Calculated properties

In the lab, PbSe (Fm-3m) at ambient pressure shows a band gap of 0.28 eV (300 K). With HSE06, we obtain for lead selenide in I4/mmm (at p = 2 GPa) a computed energy band gap of 0.7 eV.
Calculations on YZn3 in Pm-3m with HSE06 yield a computed energy band gap of 0.0 eV.
With PBEsol, we obtain for Sn5C4Ge in I-4m2 a computed energy band gap of 0.0 eV.
Measurements on unstrained PbO (α-PbO litharge, tetragonal, P4/nmm) find a band gap of 1.92 eV. With HSE06, we obtain for litharge (lead(II) oxide) (+3% biaxial strain in (110), no Poisson relaxation) a computed energy band gap of 2.2 eV.
Calculations on NbZr2CN2 in Imm2 with TM yield a computed energy band gap of 0.0 eV.
With HSE06, we obtain for Sc3WO in Pm-3m (at the lattice parameters of Sc3NbO) a computed energy band gap of 0.0 eV.
Calculations on RbC2O2 in C2/m (at the lattice parameters of CsC2O2) with HISS+SOC yield a computed energy band gap of 4.8 eV.
With HSE06, we obtain for Li3As in Pm-3n a computed energy band gap of 1.5 eV.
Calculations on strontium scandate in Ama2 ((010) in-plane biaxial strain of -0.5%) with LDA yield a computed energy band gap of 3.4 eV.
With PBE0, we obtain for magnesium cyanamide in R-3m (+2.25% shear, axes [11-20] and [1-100]) a computed energy band gap of 5.9 eV.
With r2SCAN, we obtain for Nb3Mo5 in Fmmm a computed energy band gap of 0.0 eV.
Calculations on K3ClI2 in P-3m1 with PBEsol+D3 yield a computed energy band gap of 4.0 eV.
Calculations on molybdenum disulfide in P-6m2 with HSE06 yield a computed energy band gap of 1.8 eV.
With r²SCAN+rVV10, we obtain for ZrReSeTe3 in P3m1 a computed energy band gap of 0.0 eV.
Calculations on Sc4P3Se in Pm-3m (at the lattice parameters of Sc4As3Se) with HSE06 yield a computed energy band gap of 0.0 eV.
With M05, we obtain for NaLiIn2O4 in I-4 a computed energy band gap of 4.1 eV.
With AM05, we obtain for LaCu2GeSi in I4mm a computed energy band gap of 0.0 eV.
Calculations on Mg2SnSiN4 in I-42m with r²SCAN-L yield a computed energy band gap of 1.6 eV.
Calculations on Mo2S2SeTe in Cm with HSEsol yield a computed energy band gap of 1.1 eV.
With DSH, we obtain for rubidium germanide in P-62m a computed energy band gap of 2.3 eV.
Calculations on RbKMgH4 in I4mm with PBE0 yield a computed energy band gap of 5.1 eV.
With HSE06, we obtain for In3GaSbAs3 in Amm2 ((100) in-plane biaxial strain of +1.2%) a computed energy band gap of 0.2 eV.
With LDA, we obtain for Ga3InAsSb2P in Pm a computed energy band gap of 0.0 eV.
With HSE06, we obtain for HfSi3C4 in P-4m2 (at the lattice parameters of TiSi3C4) a computed energy band gap of 1.3 eV.